Computed values

Q: What does HSE06@PBE give for ZrSn2S6 (C2/m, No. 12)?
A: The calculated smallest direct gap is 1.980 eV.

Q: What does DFT-LDA give for a substitutional Cu impurity at the Pt site (Cu_Pt) in Mg2PtSi (P6_3/mmc, No. 194) (1-in-8 replacement)?
A: The density of states within about 0.4 eV of the Fermi level is 0.246 states/eV per atom.

Q: What does DFT (PBEsol) give for a thin film exposing the (001) face of HfTiO4 (~7 Å thick, indexed on the ordered crystal's axes, outermost O replaced by Te)?
A: The ionization potential is 5.15 eV.

Task: estimate the RPBE result for WMoGeSi3 (Cm, No. 8).
Answer: density of states within about 0.4 eV of the Fermi level 0.160 states/eV per atom

Q: What does rigid-ion Morse (force field) give for the GeSiO4(010) surface (P2_1/c, No. 14) (d_slab = 8.6 Å)?
A: The surface energy is 1.89 J/m2.

Q: What does DFT-LDA give for the FeTi2S4(001) surface (C2/m, No. 12) (d_slab = 10.0 Å) (remark: doubtful)?
A: The work function is 5.22 eV.

Q: What does rev-vdW-DF2 give for a neutral Zr vacancy (next to 6 N) in HfZr2CN2 (P3m1) (24-atom cell)?
A: The density of states within about 0.4 eV of the Fermi level is 0.183 states/eV per atom.

Task: estimate the PET-OMat-S (machine-learned potential) result for FeCu3Co4Mn4Ni4 (I4mm).
Answer: shear modulus (Hill average) 57.19 GPa, Young's modulus (Hill average) 154.0 GPa, highest zone-centre vibration of the computed cell 284.3 cm⁻¹, energy of mixing from FeCoMnNi and CuCoMnNi in the P4mm structure -1.448 meV/atom and Poisson's ratio (Hill average) 0.346

Q: What does PBE+rVV10L give for KLi (Pm-3m)?
A: The calculated band gap is 0.00 eV.

Q: What does PW91 give for In substituting for Al in NiCuAl (I4mm) (1 in 9)?
A: The density of states within about 0.4 eV of the Fermi level is 0.439 states/eV per atom.

Task: estimate the DFT-LDA result for a neutral Al-site vacancy (V_Al) in Cu2GaAlO4 (C2/m, No. 12) (+2.4% biaxial strain in the (10-10) plane, 32-atom supercell).
Answer: net spin moment of the cell 2.996 μB and largest spin moment on one atom 0.342 μB

Task: estimate the DFT (PBEsol) result for Ga substituting for Ge in PtPdGeSi (P21/m) (1 in 8).
Answer: substitution energy -0.54 eV